the gas-phase silylation Ir(EtCp)(chd) + SiH4 → Ir(SiH3)(chd) + EtCpH (EtCpH: 1-ethylcyclopentadiene, chd: 1,3-cyclohexadiene) was studied in r2SCAN-D4//ωB97X-D3(BJ) (remark: not checked against measurements; the saddle lies below the separated products; part of the path wasn't followed, so the barrier may be higher), where its enthalpy barrier at 298 K with respect to the free reactants on the singlet potential energy surface equals 84.0 kJ/mol.
a free-standing (111) film of 5 cation layers cut from cubic P-43m ZrO2 (with 2 H2O taken up on each face per 45 Å² cell) was studied in one-shot HSE06 on r2SCAN+rVV10 orbitals and geometries (remark: the same calculation in r2SCAN+rVV10 missed its lab check; the film left that phase as it relaxed, and what it became depends on the search; the bare film was held to its symmetry), where its reaction energy per H2O taken up by the bare film (negative if exothermic) equals -1.242 eV.
Within r2SCAN+rVV10, the etch step (*O)2SiF2 + HBr(g) → (*O)SiBrF2 + *OH (HBr breaking the Si-O back bond; once the site has reacted with 1 HF) on α-cristobalite SiO2(101) surface with 4.9 single silanols/nm² (1.63 nm² cell) (remark: this method missed its lab check on barriers) is found to have an intrinsic activation barrier (referenced to the adsorbed reactants) of 1.53 eV, an E(TS) − E(separated reactants) of 1.09 eV and a reverse barrier height of 0.84 eV.
Within DD-RSH-CAM, Li replacing Si (Li_Si) in alpha-Si3N4 (on the 6c site with 4 N neighbours at a mean 1.74 Å) is found to have a (0/1-) CTL above the VBM of 1.67 eV, a (0/1-) CTL below the CBM of 5.58 eV, a (1-/3-) CTL above the VBM of 3.41 eV and a (1-/3-) CTL below the CBM of 3.84 eV.
the N-transfer step from adsorbed CH3C(N)N to the Co(0001) surface, CH3C(N)N* → CH3CN* + N* was studied in RPBE//rev-vdW-DF2 (remark: not checked against measurements), where its reaction energy with each species adsorbed separately equals -0.22 eV.
a free-standing (0001) film of 8 cation layers cut from layered hexagonal (P63/mmc) AlN (indexed on a 3.3 × 3.3 × 4.1 Å cell, bare) was studied in r2SCAN+rVV10 (remark: not checked against measurements; the k-mesh can miss a band edge), where its Eea relative to the bulk conduction-band edge (mean of both sides) equals 0.97 eV.
the loss of one I atom from adsorbed SiF2I2 to the Ni/Si-terminated NiSi(111) surface, leaving SiF2I* and I* was studied in r2SCAN+rVV10//rev-vdW-DF2 (remark: not checked against measurements), where its reaction energy with each species adsorbed separately equals -1.85 eV.
Within HSE06 on r2SCAN geometries, a Zn atom (with a share of the trapped electrons; neighbours O at 1.94, 2.08 and 2.14 Å; nearest metal Zn at 2.49 Å; 3.65 Å from the defect) at interstitial H (charge -1; as a hydroxyl; nearest metals Zn at 2.5 Å, Ga at 2.6 Å, Zn at 2.6 Å, Zn at 2.6 Å and Zn at 2.6 Å) in amorphous Ga-Zn mixed oxide with a molar Ga-to-Zn ratio of 1:1 (remark: such values missed their lab check; a learned potential made the glass; it may ionize in a larger cell; metals trap two of the electrons, and in HSE06 such forms are almost never as stable as charge +1; includes a lasting rearrangement of the glass) is found to have a nuclear quadrupole coupling constant C_Q of ⁶⁷Zn of -21.0 MHz and a quadrupolar asymmetry parameter ηQ of 0.68.